DFT results

Calculations on CH3C(C)OH* dissociation to CH3C(C)O* + H* at the (111) surface of iridium with harmonic transition-state theory on r2SCAN+rVV10//rev-vdW-DF2 (remark: the same calculation in rev-vdW-DF2 missed its lab check on barriers) yield a log10 of the forward rate constant in s⁻¹ (200 °C) of 9.7, a log10 of the forward rate constant in s⁻¹ (300 °C) of 10.4, a log10 of the forward rate constant in s⁻¹ (400 °C) of 10.9 and a log10 of the backward rate constant in s⁻¹ (300 °C, per site at unit coverages) of 10.1.
Calculations on MoCl2* dissociation to MoCl* + Cl* at the (321) surface of molybdenum with harmonic transition-state theory on optB88-vdW//rev-vdW-DF2 (remark: the same calculation in rev-vdW-DF2 missed its lab check on barriers) yield a log10 of the forward rate constant in s⁻¹ (200 °C) of 11.2, a log10 of the forward rate constant in s⁻¹ (300 °C) of 11.5, a log10 of the forward rate constant in s⁻¹ (400 °C) of 11.7 and a log10 of the backward rate constant in s⁻¹ (300 °C, per site at unit coverages) of 8.3.
With harmonic transition-state theory on rev-vdW-DF2, we obtain for cyclo[C(CHCH2)CHCHCHCH]_ad + O_ad → cyclo[C(CHCH)CHCHCHCH]_ad + OH_ad on the (0001) surface of Ru (remark: this method missed its lab check on barriers) a log10 of the forward rate constant in s⁻¹ (200 °C, per site at unit coverages) of -2.8, a log10 of the forward rate constant in s⁻¹ (300 °C, per site at unit coverages) of 0.0, a log10 of the forward rate constant in s⁻¹ (400 °C, per site at unit coverages) of 2.0 and a log10 of the backward rate constant in s⁻¹ (300 °C, per site at unit coverages) of 4.1.
Calculations on the formation of Rh* and CH2CHCH2* from Rh(CH2CHCH2)* on Rh(111) precovered with 11.9 × 10¹⁴ O atoms/cm² (1.01 nm² cell) with harmonic transition-state theory on r2SCAN+rVV10//rev-vdW-DF2 (remark: the same calculation in rev-vdW-DF2 missed its lab check on clean surfaces' barriers; the layer rearranges into a higher form than its reference, and a lower one may exist; the barrier may be too high, as the path starts above the reactants' lowest state; the slab's lower magnetic state isn't used) yield a log10 of the forward rate constant in s⁻¹ (200 °C) of -15.1, a log10 of the forward rate constant in s⁻¹ (300 °C) of -10.3, a log10 of the forward rate constant in s⁻¹ (400 °C) of -6.9 and a log10 of the backward rate constant in s⁻¹ (300 °C, per site at unit coverages) of -2.6.